Calculated properties

1. cubic AlCuAgSc (space group F4̄3m), lead-for-aluminum substitution (Pb_{Al}), 1 in every 8 substituted: DFT-LDA (remark: doubtful: it includes the strain energy of another functional's geometry) ΔE_sub 0.80 eV
2. tetragonal Pt₈Mn (space group I4/mmm), nickel-for-platinum substitution (Ni_{Pt}) (next to 1 Mn and 11 Pt), 1 in every 24 substituted: MACE-MPA-0 (machine-learned potential) ΔE_sub 0.03 eV
3. orthorhombic Rh₄ScLa₂Ge₃ (space group C222), bismuth-for-germanium substitution (Bi_{Ge}) (8-fold site), 1 in every 9 substituted: DFT (PBEsol) ΔE_sub 0.62 eV
4. orthorhombic Sn₂MoNbS₈ (space group Pmm2), titanium-for-tin substitution (Ti_{Sn}) (site 2 of 2), 1 in every 4 substituted: r²SCAN+rVV10 ΔE_sub -3.43 eV
5. SrPdBi2O6 (space group R3), Ag substituting for Pd, 1 in 4: DFT (PBEsol) ΔE_sub 1.16 eV
6. monoclinic In₃Zn₈La₃ (space group C2/m), cadmium-for-indium substitution (Cd_{In}) (8-fold site), 1 in every 6 substituted: BEEF-vdW (remark: doubtful: it includes the strain energy of another functional's geometry) ΔE_sub 0.10 eV
7. orthorhombic Ni₃IrGe₂ (space group Pmc2₁), gallium-for-germanium substitution (Ga_{Ge}) (next to 4 Ir and 5 Ni), 1 in every 8 substituted: BEEF-vdW (remark: doubtful: it includes the strain energy of another functional's geometry) ΔE_sub -0.19 eV
8. monoclinic NbLaBa₂O₆ (space group C2/m), phosphorus-for-oxygen substitution (P_{O}) (5-fold site), 1 in every 24 substituted: r2SCAN meta-GGA ΔE_sub 6.68 eV
9. tetragonal AgNi₂Sc (space group P4/mmm), titanium-for-scandium substitution (Ti_{Sc}), 1 in every 8 substituted: r²SCAN+SOC (remark: doubtful: it includes the strain energy of another functional's geometry) ΔE_sub 0.88 eV
10. orthorhombic InZnCa (space group Pnma), gallium-for-indium substitution (Ga_{In}), 1 in every 8 substituted: HSE06 hybrid DFT (remark: doubtful: it includes the strain energy of another functional's geometry) ΔE_sub 0.03 eV
11. LiLa2FeO6 (space group R-3), Pt substituting for Fe, 1 in 4: r2SCAN meta-GGA (remark: not the ground state; doubtful) ΔE_sub 3.42 eV
12. trigonal VZrI₆ (space group P3̄1m), selenium-for-iodine substitution (Se_{I}), 1 in every 18 substituted: r2SCAN meta-GGA (remark: not the ground state; doubtful: it includes the strain energy of another functional's geometry) ΔE_sub 0.79 eV